Computed values

With LDA, we obtain for polar orthorhombic (Pca21) ZrO$_2$ with Ba on 3.12% of the cation sites and compensating vacancies on 1.56% of the O sites (on a (111) polar-phase template at -3% epitaxial strain, in its own energetically favored orientation, one Zr$_{31}$BaO$_{63}$ quasirandom configuration) (remark: not checked against measurements) a relative energy with respect to the ferroelectric Pca2_1 film of 0.0 meV per formula unit.